When HfCl4 adsorbed on a full inhibitor layer of acetylacetone (enol) (bound by Hacac + OH* → C5H7O2* + H2O; 2.8 per nm²) on wurtzite CoO(0001) with 5.7 bridging OH per nm² (a model of native cobalt oxide) (1.40 nm² cell) is calculated with r2SCAN+rVV10, the d(Cl_ads–Co_surf), shortest is 2.34 Å, the d(Hf_ads–O_surf), shortest is 2.05 Å, the precursor Hf height above the top non-hydrogen atom of the undisturbed layer is -1.6 Å and the q_Bader of the adsorbed molecule is -0.17 e.